Computed values

compound; symmetry; system; method; result
tetragonal rutile tin dioxide; -; +1.5% biaxial strain in the (100) plane, other dimensions held; rigid-ion Morse (force field); lowest optical phonon frequency at Γ (imaginary shown as negative) 167.4 cm^-1
tetragonal LaPt₅P; P4/mmm; -; BEEF-vdW; heat of formation -0.66 eV per atom
hexagonal LuAgO₂; P6₃/mmc; -; mBEEF; heat of formation -2.50 eV per atom
tetragonal HfZrAuAg; P4mm; -; PET-MAD-S 1.6 (machine-learned potential); lowest optical phonon frequency at Γ (imaginary shown as negative) 108.8 cm^-1